DFT results

[DD-PBE0] rhombohedral KNbO3 (space group R3m), +1.6% biaxial strain parallel to (11-20): computed Eg^dir = 4.917 eV
[r2SCAN+D3(BJ)-ATM] spinel CdIn2O4, -2% biaxial strain parallel to (110): computed Eg^dir = 1.684 eV
[DD-r2SCANH] Ti4PdPt3Ge4 (space group P-43m): computed Eg^dir = 1.321 eV
[HSE06] Ca2HgI4 (space group R-3m): computed Eg^dir = 4.063 eV
[HSE06] monoclinic ZrSiC2 (space group Cm): computed Eg^dir = 1.087 eV
[HSE06] monoclinic Li3SbSe3S (space group Cm): computed Eg^dir = 2.673 eV
[r2SCAN+rVV10] trigonal TiHfSSe3 (space group P3m1) (remark: doubtful: the gap is so narrow that the bands may be crossed or inverted): computed Eg^dir = 0.316 eV
[HISS] tetragonal magnesium cadmium zinc telluride (MgCdZn2Te4) (space group P-42m): computed Eg^dir = 2.499 eV
[HISS+SOC] Ga3AlP3Sb (space group R3m), on the lattice of Ga3AlP3As: computed Eg^dir = 0.897 eV
[HSE06] cristobalite-type BAsO4 (space group I-4), +2.4% biaxial strain in the (110) plane: computed Eg^dir = 7.071 eV, elastic strain energy = 5.048 meV/atom, mean biaxial stress (tension positive) = 3.221 GPa
[HSE06] rhombohedral sodium scandium indium chloride (Na2ScInCl6) (space group R3), cell parameters taken from Na2ScInBr6: computed Eg^dir = 4.499 eV
[HSE06] monoclinic Sn2GeSi (space group C2), ε_[100] = +1.2%, uniaxial: computed Eg^dir = 0.533 eV, elastic strain energy = 1.257 meV/atom, uniaxial stress σ (positive in tension) = 1.209 GPa
[r2SCAN] rhombohedral Ca2CdSO6 (space group R-3): computed Eg^dir = 2.961 eV
[HSE06] rhombohedral magnesium scandium aluminum oxide (Mg2Sc3AlO8) (space group R-3m): computed Eg^dir = 6.112 eV
[GW (G0W0@r2SCAN)] cubic MgGeF6 (space group Fm-3m): computed Eg^dir = 11.17 eV
[r2SCAN0+SOC] cubic Ga2Si2O7 (space group Fd-3m), cell parameters taken from In2Si2O7: computed Eg^dir = 4.301 eV